With EAM (force field), we obtain for Fe5Co4 intermetallic [I4/mmm] an atomic volume of 11.4 Å^3/atom.
Calculations on francium silver fluoride (FrAgF5) [C2/m] with r2SCAN yield an atomic volume of 18.6 Å^3/atom.
With MACE-MPA-0 (machine-learned potential), we obtain for Nb2MoNi [P4/mmm] an atomic volume of 15.7 Å^3/atom.
Calculations on BaRh2Zn intermetallic [R3m] with r²SCAN+SOC yield an atomic volume of 23.2 Å^3/atom.
With PBEsol, we obtain for zinc cadmium oxide (ZnCdO2) [Cm] an atomic volume of 13.7 Å^3/atom.
With r2SCAN, we obtain for Ca2Ta2NiPd11 intermetallic [I4/mmm] an atomic volume of 15.9 Å^3/atom.
Calculations on Sc2Al3SiGe [Cm] with HSE06 yield an atomic volume of 17.3 Å^3/atom.
With HSE06, we obtain for Cs2LiAgBr4 [P4mm] an atomic volume of 35.6 Å^3/atom.
With r2SCAN, we obtain for strontium calcium zirconium oxide (SrCaZr2O6) [Pmn21] an atomic volume of 13.5 Å^3/atom.
Calculations on Ba3Sr5S8 [Amm2] with PBEsol yield an atomic volume of 28.4 Å^3/atom.
Calculations on barium strontium tin telluride (Ba3Sr3Sn2Te8) [Pm] with r2SCAN yield an atomic volume of 39.7 Å^3/atom.
Calculations on HfSiSe4 [I41/a] with r2SCAN yield an atomic volume of 21.9 Å^3/atom.
With r2SCAN, we obtain for titanium vanadium sulfide (TiVS2) [P-31m] an atomic volume of 14.1 Å^3/atom.
Calculations on HfP2O6Cl2 [P-3m1] with r²SCAN+D3(BJ) yield an atomic volume of 15.5 Å^3/atom.
With MACE-MPA-0 (machine-learned potential), we obtain for Sr8Sn6SiGe [Fmm2] an atomic volume of 33.4 Å^3/atom.
With r2SCAN, we obtain for NbMoPt4 intermetallic [Pmmm] an atomic volume of 15.5 Å^3/atom.